Calculated properties

Calculations on CaPtSi [P2<sub>1</sub>3] with SevenNet-l3i5 (machine-learned potential) yield a v<sub>L</sub> (polycrystal) of 3.684 km s⁻¹, a polycrystalline transverse sound velocity of 1.128 km s⁻¹ and an elastic-constant Debye temperature T<sub>D</sub> of 137.1 K.
With DFT-PBEsol, we obtain for Ag2C2N2TeS [Pmn21] a heat of formation of 0.36 eV per atom.
With DFT (LDA), we obtain for Bi<sub>Hg</sub> in HgZnSe<sub>2</sub> [I-42d] (sublattice concentration 1/10) (remark: doubtful: it includes the strain energy of another functional's geometry) a substitution energy E<sub>sub</sub> of 1.37 eV.
Calculations on a (100) film of Nb3W4Mo4 (about 14 Å thick (on the ordered crystal's own axes), with Ta for the outermost W) with DFT-HSE06 yield a near-Fermi-level density of states (DOS, window half-width ≈ 0.2 eV) of 0.675 states/eV per atom.
With DFT-PBEsol, we obtain for the (100) surface of ZrGaSe [P4/nmm] (7.3 Å film) a surface energy of 1.45 J/m^2.
Calculations on a neutral Au vacancy (site 1 of 4) in Au4Ag5InSn2 [P3m1] (48-atom cell) with DFT-PBEsol yield a near-Fermi-level density of states (DOS, window half-width ≈ 0.4 eV) of 0.307 states/eV per atom.
With DFT-HSE06, we obtain for the Ba<sub>2</sub>TaS<sub>2</sub>Se<sub>2</sub> (100) surface [I4/mmm] (slab thickness = 11.9 Å) a WF of 3.27 eV.
Calculations on CsLiMgS<sub>2</sub> [I-4m2] with HSEsol yield a calculated lowest direct bandgap of 4.372 eV and a hole effective mass (harmonic mean over directions) of 1.490 mₑ.
Calculations on HfV<sub>2</sub>Ag<sub>2</sub> [Cmcm] with DFT-r2SCAN (remark: doubtful: the cell and its end members may not have kept one structure) yield an excess enthalpy over a mechanical mixture of I4/mmm V<sub>3</sub>Ag<sub>2</sub> and I4/mmm Hf<sub>3</sub>Ag<sub>2</sub> of 15.03 meV atom⁻¹.
With r²SCAN-L, we obtain for Re substituting for Li in LiNbO2 [P63/mmc] (1 in 8) a substitution energy E<sub>sub</sub> of 8.96 eV.
Calculations on ScAsO<sub>4</sub> [Cmcm] with HSE06+BSE yield an electron–hole binding energy of the lowest direct excitonic state of 0.722 eV and a BSE refractive index at 589 nm of 1.976.
Calculations on Fr2ThI6 [No. 164] with PET-MAD-S 1.6 (machine-learned potential) yield a V/N of 51.6 Å³ per atom.
Calculations on a (10-10) film of BaCu2Al (about 7 Å thick (on the ordered crystal's own axes), with Ag for the outermost Cu) with DFT-PBEsol yield a WF of 3.22 eV.
Calculations on CaYO<sub>4</sub> [Cm] with AM05 yield a near-Fermi-level density of states (DOS, window half-width ≈ 0.4 eV) of 0.845 states/eV per atom.
Calculations on Sb<sub>Pt</sub> in TiPtTe<sub>4</sub> [P-3m1] (sublattice concentration 1/4) with rVV10 yield a near-Fermi-level density of states (DOS, window half-width ≈ 0.4 eV) of 0.583 states/eV per atom.
With DFT-HSE06, we obtain for V<sub>Pd</sub> (q = 0) (next to 2 Cu and 10 Pd) in Pd<sub>7</sub>Cu [Fm-3m] (supercell size: 32 atoms, chemical potential limit: Pd-rich) (remark: doubtful: it includes the strain energy of another functional's geometry) a formation enthalpy of 1.26 eV.